MAX-phase Ti$_2$GaN / TM / density of states within about 0.4 eV of the Fermi level 0.427 states/eV per atom
intermetallic Nb$_3$Co$_8$Al (P3m1, #156), neutral Co-on-Nb antisite defect (next to 1 Al, 12 Co and 3 Nb), 36-atom simulation cell / PBEsol / density of states within about 0.4 eV of the Fermi level 1.327 states/eV per atom / spin polarisation near the Fermi level -16.16 % / net spin moment of the cell 14.54 μB / largest spin moment on one atom 1.350 μB
intermetallic Mg$_2$HfIn (P4/mmm, #123), W dopant on a Hf site, sublattice concentration 1/8 / HSE06 / density of states within about 0.4 eV of the Fermi level 0.333 states/eV per atom
intermetallic TiMoPd (P4/nmm, #129) / LDA / density of states within about 0.4 eV of the Fermi level 0.686 states/eV per atom
scandium palladium phosphide ScPdP (P31m, #157), Ag dopant on a Pd site, sublattice concentration 1/9 / PBEsol (remark: doubtful: the average over energy may be far from the value at the Fermi level itself, and can even change the other way) / density of states within about 0.4 eV of the Fermi level 0.225 states/eV per atom
intermetallic Mg$_4$Bi$_3$ (I-43d, #220), neutral interstitial C, 28-atom simulation cell / LDA / density of states within about 0.4 eV of the Fermi level 0.290 states/eV per atom
URhGa5 (P4/mmm), Ta substituting for U, 1 in 4 / mBEEF / density of states within about 0.4 eV of the Fermi level 0.759 states/eV per atom / spin polarisation near the Fermi level 42.12 % / net spin moment of the cell 5.706 μB / largest spin moment on one atom 1.956 μB
intermetallic Fe$_5$Ir$_4$ (I4/mmm, #139) / mBEEF (remark: not the ground state) / density of states within about 0.4 eV of the Fermi level 0.973 states/eV per atom / spin polarisation near the Fermi level -5.70 % / largest spin moment on one atom 3.013 μB
intermetallic RuNi$_3$Al$_4$ (Cmmm, #65), Pt dopant on a Ru site, sublattice concentration 1/4 / optPBE-vdW / density of states within about 0.4 eV of the Fermi level 0.476 states/eV per atom
NbO-type tungsten mononitride, C dopant on a N site, sublattice concentration 1/12 / PBEsol / density of states within about 0.4 eV of the Fermi level 0.294 states/eV per atom
magnesium cadmium copper oxide MgCdCu$_2$O$_4$ (Cmmm, #65) / r²SCAN (remark: doubtful: a missing or small moment may come from starting with too little spin, or none) / density of states within about 0.4 eV of the Fermi level 0.391 states/eV per atom
intermetallic Sc$_2$Co$_3$Pt (R-3m, #166), neutral interstitial O, 24-atom simulation cell / MS-PBEl / density of states within about 0.4 eV of the Fermi level 0.632 states/eV per atom / spin polarisation near the Fermi level -23.81 % / net spin moment of the cell 11.48 μB / largest spin moment on one atom 1.330 μB
calcium ruthenium boride CaRuB (P4/nmm, #129) / LDA / density of states within about 0.4 eV of the Fermi level 0.563 states/eV per atom
intermetallic MgAgZn$_2$ (I-4m2, #119), neutral Ag-on-Mg antisite defect, 32-atom simulation cell / PBEsol / density of states within about 0.4 eV of the Fermi level 0.255 states/eV per atom
Ti4GaAlN2 (P-6m2), neutral Al-on-Ti antisite (site 2 of 2), 32-atom cell / r²SCAN / density of states within about 0.4 eV of the Fermi level 0.404 states/eV per atom
SnGe6Si (Cm), neutral Sn vacancy (next to 2 Ge and 2 Si), 32-atom cell / HSE06 / density of states within about 0.4 eV of the Fermi level 0.116 states/eV per atom
intermetallic ScHf$_3$Al$_8$ (P3m1, #156), Sn dopant on an Al site (site 3 of 4), sublattice concentration 1/24 / LDA / density of states within about 0.4 eV of the Fermi level 0.408 states/eV per atom
intermetallic Fe$_5$CoAl$_6$ (Cmmm, #65) / r²SCAN / density of states within about 0.4 eV of the Fermi level 0.546 states/eV per atom / spin polarisation near the Fermi level -25.49 % / largest spin moment on one atom 2.300 μB
CmO (Fm-3m, #225) / PBEsol+U (remark: not the ground state; doubtful) / density of states within about 0.4 eV of the Fermi level 0.481 states/eV per atom / spin polarisation near the Fermi level -15.65 %
ScNi2Al (Fm-3m), Co substituting for Ni, 1 in 16 / PBEsol / density of states within about 0.4 eV of the Fermi level 0.649 states/eV per atom
intermetallic Sc$_{12}$TiAl$_3$ (P4/mmm, #123) / HSE06 / density of states within about 0.4 eV of the Fermi level 0.984 states/eV per atom
B2 VRu, K dopant on a vanadium site, sublattice concentration 1/16 / MS-B86bl / density of states within about 0.4 eV of the Fermi level 1.223 states/eV per atom
Nb$_2$BAs (P6$_3$/mmc, #194), Sn dopant on an As site, sublattice concentration 1/8 / r2SCAN+SOC / density of states within about 0.4 eV of the Fermi level 0.312 states/eV per atom
lanthanum platinum nickel silicide La$_2$Pt$_3$NiSi$_4$ (C222, #21), As dopant on a Si site (site 2 of 3), sublattice concentration 1/12 / rev-vdW-DF2 / density of states within about 0.4 eV of the Fermi level 0.530 states/eV per atom
Y2Hf3Zn2 (R3m) / optB88-vdW / density of states within about 0.4 eV of the Fermi level 0.727 states/eV per atom
titanium palladium germanide TiPdGe (P31m, #157), Ru dopant on a Ti site, sublattice concentration 1/9 / PBEsol / density of states within about 0.4 eV of the Fermi level 0.705 states/eV per atom
L12 Pt$_3$Al, Pb dopant on an Al site, sublattice concentration 1/8 / SOGGA / density of states within about 0.4 eV of the Fermi level 0.551 states/eV per atom
intermetallic Mg$_2$Pd$_3$Cu$_3$ (Pmmm, #47), Li dopant on a Cu site (next to 4 Cu, 4 Mg and 4 Pd), sublattice concentration 1/12 / PBEsol / density of states within about 0.4 eV of the Fermi level 0.259 states/eV per atom
barium magnesium zinc silicide Ba$_2$MgZn$_3$Si$_4$ (P-4m2, #115), In dopant on a Zn site (4-fold site), sublattice concentration 1/12 / r²SCAN / density of states within about 0.4 eV of the Fermi level 0.215 states/eV per atom
intermetallic MgZr$_2$Pt$_2$ (P4/mbm, #127), neutral Mg monovacancy, 30-atom simulation cell / vdW-DF2 / density of states within about 0.4 eV of the Fermi level 0.684 states/eV per atom
strontium scandium zirconium oxide Sr$_2$ScZrO$_6$ (C2/m, #12), F dopant on an O site (3-fold site), sublattice concentration 1/18 / HSE06 / density of states within about 0.4 eV of the Fermi level 0.547 states/eV per atom
intermetallic ZnIn$_7$ (Fm-3m, #225) / MS1 (remark: doubtful) / density of states within about 0.4 eV of the Fermi level 0.517 states/eV per atom